{"formula": "SnGa8(110)", "sg": "I4/mmm", "case": "18.4 Å thick film", "xc": "r2SCAN", "remark": "doubtful", "density of states within about 0.2 eV of the Fermi level [states/eV per atom]": 0.375}
{"formula": "WTaSi4(110)", "sg": "P4/mmm", "case": "11.4 Å thick film", "xc": "HSE06", "density of states within about 0.2 eV of the Fermi level [states/eV per atom]": 0.405}
{"formula": "Pb3Ba(0001)", "sg": "R-3m", "case": "14.2 Å thick film", "xc": "r2SCAN", "density of states within about 0.2 eV of the Fermi level [states/eV per atom]": 0.483}
{"formula": "Cu4Pd(010)", "sg": "C2/m", "case": "7.3 Å thick film", "xc": "PBEsol", "density of states within about 0.2 eV of the Fermi level [states/eV per atom]": 0.341}
{"formula": "W5Nb4(100)", "sg": "I4/mmm", "case": "9.6 Å thick film", "xc": "r2SCAN", "remark": "doubtful", "density of states within about 0.2 eV of the Fermi level [states/eV per atom]": 0.881}
{"formula": "Rh4Cr", "case": "(110)-oriented film, t_film ≈ 13 Å, surface ∥ parent {210}_cubic, outermost Rh → Cu", "xc": "r2SCAN", "density of states within about 0.2 eV of the Fermi level [states/eV per atom]": 1.006, "spin polarisation near the Fermi level [%]": 25.40, "largest spin moment on one atom [μB]": 3.081}
{"formula": "Sc2PtPd", "case": "(110) film, about 9 Å thick, with Li for the outermost Pd", "xc": "HISS+SOC", "density of states within about 0.2 eV of the Fermi level [states/eV per atom]": 0.611}
{"formula": "In2Au(311)", "sg": "Fm-3m", "case": "5.9 Å thick film", "xc": "MGGAC", "density of states within about 0.2 eV of the Fermi level [states/eV per atom]": 0.548}
{"formula": "Pt2CoGe4", "sg": "C2/m", "xc": "vdW-DF3-opt2", "density of states within about 0.2 eV of the Fermi level [states/eV per atom]": 0.344}
{"formula": "Y2PTe", "sg": "P6_3/mmc", "xc": "r2SCAN", "density of states within about 0.2 eV of the Fermi level [states/eV per atom]": 0.425}
{"formula": "Pt2CoRh6", "case": "(100)-oriented film, ca. 11 Å thick, in the ordered crystal's own setting, outermost Rh sites occupied by Cu", "xc": "HISS", "density of states within about 0.2 eV of the Fermi level [states/eV per atom]": 0.365, "spin polarisation near the Fermi level [%]": 9.47, "largest spin moment on one atom [μB]": 2.496}
{"formula": "Ir2ZrSi", "case": "(001)-oriented film, ca. 10 Å thick, in the ordered crystal's own setting, outermost Ir sites occupied by Ru", "xc": "HSE06", "density of states within about 0.2 eV of the Fermi level [states/eV per atom]": 0.440}